Within a mean-field microkinetic model on RPBE//rev-vdW-DF2 (worse than guessing on published processes), thermal ALD of Mo3Si on Si-terminated Mo3Si(110) from MoH2Cp2, then SiH2Cl2 (doses: 10 Pa for 2 s then 100 Pa for 10 s, with 5 s purges) (remark: this model missed its lab check; growth from the precursor alone may be false; the model has no sink for the precursor's carbon, so any that stays limits growth; some by-products' volatility is assumed; no growth of Mo3Si; that may be false, as this functional puts deposition too far uphill) is found to have a net per-cycle Mo growth at 100 °C of 0.00 atoms/nm², a net per-cycle Si growth at 100 °C of 0.00 atoms/nm², a net per-cycle Mo growth at 200 °C of 0.00 atoms/nm² and a net per-cycle Si growth at 200 °C of 0.00 atoms/nm².
thermal ALD of Mo on Mo(110) from Mo(C6H6)(CO)3, then HI, then H2 (doses: 10 Pa for 2 s then 100 Pa for 10 s then 100 Pa for 10 s, with 5 s purges) was studied in a mean-field microkinetic model on optB88-vdW//rev-vdW-DF2 (worse than guessing on published processes) (remark: this model missed its lab check; the model has no sink for the precursor's carbon, so any that stays limits growth; self-limited growth, with solid C favoured; the precursor alone deposits more if its residues can form a compound; growth that counts as self-limited may still rise with the dose), where its net per-cycle Mo growth at 400 °C equals 4.2 atoms/nm².
MoF5/SiH3CH3 thermal ALD of MoSi2 (MoF5 dosed first) on Si-terminated t-MoSi2(112) (t = tetragonal) (doses: 10 Pa for 2 s then 100 Pa for 10 s, with 5 s purges) was studied in a mean-field microkinetic model on r²SCAN+rVV10//rev-vdW-DF2 (worse than guessing on published processes) (remark: this model missed its lab check; growth from the precursor alone may be false; saturation is unsure, as dense layers rebuild the surface; self-limited growth, with solid C favoured; the amount may depend on the film's assumed reach; growth that counts as self-limited may still rise with the dose), where its net per-cycle Mo growth at 400 °C equals 3.9 atoms/nm² and its net per-cycle Si growth at 400 °C equals 7.8 atoms/nm².